Computed values

At the DFT (r2SCAN) level, Cl at an interstitial site in amorphous In-Zn oxide (In:Zn = 2:1 at. ratio) (charge -1, as a chloride ion, with Cl bonded to Zn at 2.40 Å, In at 2.62 Å, In at 2.68 Å) (remark: a learned potential made the glass) shows a highest local vibrational mode frequency of the defect (harmonic, frozen host) of 232 cm⁻¹ and a Bader charge on that Cl atom of -0.66 e.
At the DFT (r2SCAN) level, F_i in a-In-Ga-Zn-O (In:Ga:Zn = 1:3:2) (total charge -1, fluoride configuration, F bonded 1.97 Å from one Ga and 2.20 Å from another) (remark: a learned potential made the glass) shows a highest local vibrational mode frequency of the defect (harmonic, frozen host) of 330 cm⁻¹ and a Bader charge on that F atom of -0.81 e.
According to DFT (r2SCAN), one F atom replacing one O atom in a-InGaZnO$_4$ cooled at a rate of 3 K ps⁻¹ (charge +1, as a fluoride ion, with F bonded to Ga at 1.92 Å, Zn at 2.08 Å, In at 2.27 Å) (remark: a learned potential made the glass) has a highest local vibrational mode frequency of the defect (harmonic, frozen host) of 395 cm⁻¹ and a Bader charge on that F atom of -0.79 e.
At the DFT (r2SCAN) level, O at an interstitial site in amorphous In-Ga oxide (In:Ga = 1:5 at. ratio) (charge -2, as an oxide ion, with O bonded to Ga at 1.93 Å, Ga at 1.95 Å, Ga at 2.01 Å, In at 2.09 Å) (remark: a learned potential made the glass) shows a highest local vibrational mode frequency of the defect (harmonic, frozen host) of 633 cm⁻¹ and a Bader charge on that O atom of -1.33 e.
At the DFT (r2SCAN) level, interstitial F in amorphous In-Ga-Zn oxide (In:Ga:Zn = 10:1:1) (charge -1, as a fluoride ion, with F bonded to In at 2.04 Å, In at 2.08 Å) (remark: a learned potential made the glass) shows a highest local vibrational mode frequency of the defect (harmonic, frozen host) of 525 cm⁻¹ and a Bader charge on that F atom of -0.78 e.
At the DFT (r2SCAN) level, F at an interstitial site in amorphous In-Ga oxide (In:Ga = 1:2 at. ratio) (charge state -1, fluoride ion, bond lengths F–Ga 1.98 Å, F–In 2.17 and 2.29 Å) (remark: a learned potential made the glass) shows a highest local vibrational mode frequency of the defect (harmonic, frozen host) of 441 cm⁻¹ and a Bader charge on that F atom of -0.80 e.
At the DFT (r2SCAN) level, chlorine substituting for oxygen in amorphous gallium zinc oxide with Ga:Zn = 1:2 (charge +1, as a chloride ion, with Cl bonded to Ga at 2.28 Å, Ga at 2.44 Å, Zn at 2.71 Å) (remark: a learned potential made the glass) shows a highest local vibrational mode frequency of the defect (harmonic, frozen host) of 311 cm⁻¹ and a Bader charge on that Cl atom of -0.66 e.
At the DFT (r2SCAN) level, interstitial F in amorphous In-Ga-Zn oxide (In:Ga:Zn = 1:1:2) (charge -1, as a fluoride ion, with F bonded to Zn at 1.95 Å, Ga at 2.00 Å, Zn at 2.47 Å) (remark: a learned potential made the glass) shows a highest local vibrational mode frequency of the defect (harmonic, frozen host) of 444 cm⁻¹ and a Bader charge on that F atom of -0.80 e.